## Heusler LiAg2In (Fm-3m), -1% uniaxial strain along [111]
CHGNet 0.3.0 (machine-learned potential) results
strain energy Es: 0.167 meV atom⁻¹
uniaxial stress (+ tensile, − compressive): -0.319 GPa

## SnSi3C2Ge2 (Pmm2), +1.5% uniaxial strain along [010], other dimensions held
PET-OMAD-S (machine-learned potential) results
remark: doubtful: it relaxed to a cell whose proportions differ from the given one's by over 8%
strain energy Es: 1.874 meV atom⁻¹
uniaxial stress (+ tensile, − compressive): 2.304 GPa

## Lu2CdS4 (Fd-3m), +0.8% biaxial strain in the (001) plane
MACE-MPA-0 (machine-learned potential) results
strain energy Es: 0.715 meV atom⁻¹
half-trace of the in-plane stress tensor (compression negative): 0.580 GPa

## Ga5AlN6 (P3m1), +1.2% biaxial strain in the (0001) plane
GFN1-xTB (tight binding) results
strain energy Es: 2.415 meV atom⁻¹
half-trace of the in-plane stress tensor (compression negative): 2.458 GPa

## orthorhombic CaTiO3 (Pnma), -0.5% uniaxial strain along [001]
PET-MAD-S 1.6 (machine-learned potential) results
strain energy Es: 0.194 meV atom⁻¹
uniaxial stress (+ tensile, − compressive): -1.163 GPa

## CsCl-type RuSi, +2% biaxial strain in the (001) plane
PET-OMat-S (machine-learned potential) results
strain energy Es: 16.77 meV atom⁻¹
half-trace of the in-plane stress tensor (compression negative): 10.33 GPa

## ordered Zr0.25Ti0.75O2 (C222), +3% biaxial strain in the (010) plane, other dimensions held
PET-OMat-S (machine-learned potential) results
strain energy Es: 28.98 meV atom⁻¹
half-trace of the in-plane stress tensor (compression negative): 11.43 GPa

## MnFeNi (Cm), +0.75% uniaxial strain along [010]
MEAM (force field) results
strain energy Es: 0.311 meV atom⁻¹
uniaxial stress (+ tensile, − compressive): 1.160 GPa

## LuNiFeO4 (R3m), -3% biaxial strain in the (0001) plane, other dimensions held
PET-OMat-S (machine-learned potential) results
strain energy Es: 27.30 meV atom⁻¹
half-trace of the in-plane stress tensor (compression negative): -12.74 GPa

## Ga7AlP6Sb2 (Pm), -3% biaxial strain in the (001) plane, other dimensions held
PBEsol results
strain energy Es: 23.35 meV atom⁻¹
half-trace of the in-plane stress tensor (compression negative): -5.867 GPa

## Ta2WCN2 (Amm2), +1.5% uniaxial strain along [010]
PET-OMAD-S (machine-learned potential) results
strain energy Es: 3.396 meV atom⁻¹
uniaxial stress (+ tensile, − compressive): 6.311 GPa

## B4N3As (Pmm2), +0.5% biaxial strain in the (100) plane
MACE-MPA-0 (machine-learned potential) results
strain energy Es: 0.751 meV atom⁻¹
half-trace of the in-plane stress tensor (compression negative): 3.097 GPa

## In3Al4P5As2 (Cm), +1.2% shear strain between [001] and [010]
PET-MAD-S 1.6+D3(BJ) (machine-learned potential) results
strain energy Es: 0.528 meV atom⁻¹
shear stress: 0.588 GPa

## ordered Hf0.6Ti0.4N (R-3m), -1% uniaxial strain along [11-20]
MACE-MPA-0 (machine-learned potential) results
strain energy Es: 1.169 meV atom⁻¹
uniaxial stress (+ tensile, − compressive): -3.451 GPa

## MgTiNi2Bi2 (R3m), +2% biaxial strain in the (0001) plane, other dimensions held
PBEsol results
strain energy Es: 9.804 meV atom⁻¹
half-trace of the in-plane stress tensor (compression negative): 4.159 GPa

## Sc2GeHfO7 (Cm), -1% biaxial strain in the (001) plane
PBE results
strain energy Es: 2.072 meV atom⁻¹
half-trace of the in-plane stress tensor (compression negative): -2.187 GPa
reciprocal of the direction-averaged inverse hole effective mass: 3.289 mₑ

## Ga3Al2P3As2 (R3m), +3% shear strain between [0001] and [1-100]
GFN1-xTB (tight binding) results
strain energy Es: 1.873 meV atom⁻¹
shear stress: 0.887 GPa

## Ta3Nb3CN2 (P3m1), -2.25% biaxial strain in the (0001) plane
MACE-MPA-0 (machine-learned potential) results
strain energy Es: 19.01 meV atom⁻¹
half-trace of the in-plane stress tensor (compression negative): -10.31 GPa

## Ag2GeO2 (C2/c), +2% uniaxial strain along [001]
MACE-MPA-0 (machine-learned potential) results
strain energy Es: 1.853 meV atom⁻¹
uniaxial stress (+ tensile, − compressive): 1.742 GPa

## h-BN (P6_3/mmc), +3% uniaxial strain along [1-100], other dimensions held
GFN1-xTB (tight binding) results
strain energy Es: 20.62 meV atom⁻¹
uniaxial stress (+ tensile, − compressive): 23.32 GPa

## K2SeBr6 (Fm-3m), +2% uniaxial strain along [110], other dimensions held
MACE-MPA-0+D3(BJ) (machine-learned potential) results
strain energy Es: 1.109 meV atom⁻¹
uniaxial stress (+ tensile, − compressive): 0.525 GPa

## MgGeN2 (P3m1), +3% uniaxial strain along [0001], other dimensions held
r2SCAN results
strain energy Es: 9.124 meV atom⁻¹
uniaxial stress (+ tensile, − compressive): 8.154 GPa

## BaCaTi2O6 (P4/mmm), +2.4% biaxial strain in the (110) plane, other dimensions held
LDA results
strain energy Es: 18.27 meV atom⁻¹
half-trace of the in-plane stress tensor (compression negative): 10.11 GPa

## ordered GaTe0.5Se0.5 (P3m1), +0.8% biaxial strain in the (0001) plane
LDA results
strain energy Es: 0.939 meV atom⁻¹
half-trace of the in-plane stress tensor (compression negative): 0.772 GPa